gaseous Mo(O)H, name: hydridooxomolybdenum | ωB97X-D3(BJ) | net atomic charge of molybdenum in the Hirshfeld scheme: 0.53 e | net atomic charge of oxygen in the Hirshfeld scheme: -0.35 e | net atomic charge of hydrogen in the Hirshfeld scheme: -0.18 e | Hirshfeld spin population on the Mo atom: 2.95 | Hirshfeld spin population on the O atom: 0.03 | Hirshfeld spin population on the H atom: 0.02
gaseous Mo(CO)5(PH3)⁻, doublet, anion of: pentacarbonyl(phosphine)molybdenum | ωB97X-D3(BJ) (remark: the ion is at best metastable) | net atomic charge of molybdenum in the Hirshfeld scheme: 0.13 e | Hirshfeld q_min(CO ligand): -0.23 e | highest Hirshfeld charge on any carbonyl ligand: -0.20 e | Hirshfeld fragment charge q(phosphine): -0.01 e | Hirshfeld spin population on the Mo atom: 0.03 | Hirshfeld spin population per carbonyl ligand (minimum value): -0.01
gaseous Mo(O)MeCl⁺, doublet, cation of: chloro(methyl)oxomolybdenum | ωB97X-D3(BJ) | net atomic charge of molybdenum in the Hirshfeld scheme: 1.05 e | net atomic charge of oxygen in the Hirshfeld scheme: -0.17 e | Hirshfeld charge of the methyl ligand: 0.11 e | net atomic charge of chlorine in the Hirshfeld scheme: 0.00 e | Hirshfeld spin population on the Mo atom: 0.94 | Hirshfeld spin population on the O atom: -0.03
gaseous MoF5(OH)⁺, doublet, cation of: pentafluoro(hydroxo)molybdenum | ωB97X-D3(BJ) | net atomic charge of molybdenum in the Hirshfeld scheme: 1.26 e | lowest F Hirshfeld atomic charge: -0.11 e | highest q_Hirshfeld among the F atoms: -0.06 e | Hirshfeld charge on the hydroxyl group: 0.27 e | Hirshfeld spin population on the Mo atom: 0.01 | minimum Hirshfeld spin population on any F atom: -0.01
gaseous Mo(O)H⁻, quintet, anion of: hydridooxomolybdenum | ωB97X-D3(BJ) (remark: a ground state's spin is unsure) | net atomic charge of molybdenum in the Hirshfeld scheme: -0.19 e | net atomic charge of oxygen in the Hirshfeld scheme: -0.55 e | net atomic charge of hydrogen in the Hirshfeld scheme: -0.27 e | Hirshfeld spin population on the Mo atom: 3.85 | Hirshfeld spin population on the O atom: 0.09 | Hirshfeld spin population on the H atom: 0.05
gaseous MoCl(NCMe), name: (acetonitrile)chloromolybdenum | ωB97X-D3(BJ) (remark: a ground state's spin is unsure) | net atomic charge of molybdenum in the Hirshfeld scheme: 0.24 e | net atomic charge of chlorine in the Hirshfeld scheme: -0.39 e | Hirshfeld charge on the acetonitrile ligand: 0.14 e | Hirshfeld spin population on the Mo atom: 4.58 | Hirshfeld spin population on the Cl atom: 0.14 | Hirshfeld spin population on the acetonitrile ligand: 0.28
gaseous MoOBr3, name: tribromooxomolybdenum | ωB97X-D3(BJ) | net atomic charge of molybdenum in the Hirshfeld scheme: 0.67 e | net atomic charge of oxygen in the Hirshfeld scheme: -0.27 e | lowest Br Hirshfeld atomic charge: -0.14 e | highest q_Hirshfeld among the Br atoms: -0.13 e | Hirshfeld spin population on the Mo atom: 0.76 | Hirshfeld spin population on the O atom: -0.02
gaseous MoF2Cl⁺, triplet, cation of: chlorodifluoromolybdenum | ωB97X-D3(BJ) | net atomic charge of molybdenum in the Hirshfeld scheme: 1.16 e | Hirshfeld net atomic charge on each fluorine: -0.10 e | net atomic charge of chlorine in the Hirshfeld scheme: 0.05 e | Hirshfeld spin population on the Mo atom: 1.77 | Hirshfeld atomic spin population of each F: 0.02 | Hirshfeld spin population on the Cl atom: 0.20